Computed values

Formula & Case & Method & Remark & log10 of the equilibrium fractional coverage by the intact molecule at 250 °C, ignoring reactions \\
\hline
amorphous HfO$_2$ with 6.7×10¹⁴ OH/cm² & pivalic acid adsorbed, 1.19 nm² cell, gas at 10 Pa & transition-state theory on optB88-vdW//r²SCAN+rVV10 & not checked against measurements; one patch of a glass that a learned potential made & -0.1 \\
bare Mo(110) & bis(ethylbenzene)molybdenum adsorbed on a full inhibitor layer of butylphosphonic acid (bound by BuPO3H2 → PC4H10O3* + ½ H2; 5.9 per nm²), 1.54 nm² cell, gas at 10 Pa & transition-state theory on r²SCAN+rVV10 & not checked against measurements; with estimated vibrations & -10.5 \\